monoclinic Pt4PdNi3Si8 (Pm), -1.6% biaxial strain in the (001) plane
functional: MACE-MPA-0 (machine-learned potential)
cell volume per atom: 14 Å3/atom

tetragonal LiNi2AlO4 (P4/nmm)
functional: PBE+U
lattice parameter along the a axis: 7.275 Å
unit cell dimension c: 3.360 Å

orthorhombic KC (Immm)
functional: DFT (PBEsol)
ρ: 1.685 g cm⁻³
mean nearest-neighbour distance: 2.111 Å
b-axis lattice constant: 5.965 Å
unit cell dimension c: 7.225 Å
closest interatomic contact involving potassium: 2.957 Å
expt.: KC (I41/acd): density = 1.62 g/cm³ (X-ray)

orthorhombic MoCrO4 (Cmm2), -1% uniaxial strain along [100]
functional: DFT (PBE)
lattice parameter along the a axis: 6.483 Å
b-axis lattice constant: 6.739 Å
unit cell dimension c: 2.883 Å
ρ: 5.589 g cm⁻³
mean nearest-neighbour distance: 1.941 Å
shortest center-to-vertex distance in the O coordination polyhedron: 1.919 Å